Compound & Case & Method & Remark & Mass-weighted displacement ΔQ between the charge states (0/-1) [amu^½ Å] & Largest displacement of an atom between the charge states (0/-1) [Å] \\
\hline
monoclinic hafnia & H_i defect, net spin moment: 1 μB for charge 0, 0 μB for charge -1 & HISS & one charge is never the lowest (negative U) & 3.64 & 0.62 \\